Compound & Case & Method & Remark & Result \\
\hline
α-cristobalite SiO2(101) with 4.9 single silanols per nm² & band of the antisymmetric C-H stretch of CH3 bonded to O (4 modes per cell) at the reacting site after the step O-H* + SiPh(OMe)3 → O-SiPh(OMe)2* + MeOH, 1.6 nm² cell & rev-vdW-DF2 & such values missed their lab check in r2SCAN+rVV10; the product may have lower forms & harmonic wavenumber (intensity-weighted mean) 3021 cm-1 \\
diamond cubic Si & H–O complex (H$_\text{i}$–O$_\text{i}$), charge -1, Cs symmetry, local vibrational mode: the 5th highest of 5, mostly of atoms other than the defect's H and O & r²SCAN & - & harmonic wavenumber 550 cm-1; harmonic wavenumber (¹⁸O in place of ¹⁶O at the defect's O) 549 cm-1 \\